First-principles data

With HSE06, we obtain for V2CoIrNi2Si6 (space group Pc, monoclinic) (2/2 SL) a formation energy of -0.4 eV per atom. With LDA, we obtain for NaInAs (space group C2/m, monoclinic) (remark: doubtful: it includes the strain energy of another functional's geometry) a formation energy of -0.4 eV per atom. With r²SCAN, we obtain for TaCoNiAl (space group F-43m, cubic) (1/1 SL) a formation energy of -0.4 eV per atom. With LAK, we obtain for Ca3MgC (space group Pm-3m, cubic) (remark: doubtful: it includes the strain energy of another functional's geometry) a formation energy of 0.2 eV per atom. With TM, we obtain for ZrCrV4C2 (space group C2/m, monoclinic) (2/2 SL) (remark: doubtful: it includes the strain energy of another functional's geometry) a formation energy of -0.3 eV per atom. With PET-OMAD-S+D3(BJ) (machine-learned potential), we obtain for ordered KRhSe0.5S1.5 (space group Cm, monoclinic) a formation energy of -0.9 eV per atom. With r2SCAN+rVV10, we obtain for PbTlSeBr (space group R3m, rhombohedral) a formation energy of -0.8 eV per atom. With PBEsol, we obtain for Ag2ScInS4 (space group I-4, tetragonal) (1/1 SL) a formation energy of -0.8 eV per atom. Calculations on ordered Zn0.5Cd0.5CN2 (space group R-3m, rhombohedral) (1/1 SL) with rVV10 yield a formation energy of 0.0 eV per atom. Calculations on HfRhPdAg (space group Pmmm) with PBEsol yield a formation energy of -0.6 eV per atom. Calculations on Fe6Sc2N (space group P4/mmm, tetragonal) with r²SCAN (remark: doubtful: it includes the strain energy of another functional's geometry) yield a formation energy of 0.0 eV per atom. Calculations on TaNb2Si2 (space group P4/mbm) with PET-MAD-S 1.6 (machine-learned potential) yield a formation energy of -0.7 eV per atom. Calculations on PdPtIn3Ga (space group Pma2, orthorhombic) (2/2 SL) with PET-MAD-S 1.6 (machine-learned potential) yield a formation energy of -0.5 eV per atom. With r2SCAN+rVV10, we obtain for LiCoIrSi (space group F-43m, cubic) (1/1 SL) a formation energy of -0.5 eV per atom. Calculations on GaBiSe (space group C2/m, monoclinic) with LDA (remark: doubtful: it includes the strain energy of another functional's geometry) yield a formation energy of -0.3 eV per atom. With PET-OMat-S (machine-learned potential), we obtain for indium monobromide (space group Fm-3m, cubic) a formation energy of -0.8 eV per atom. As measured, InBr (Cmcm) has a formation enthalpy of -41.9 kcal/mol (298 K).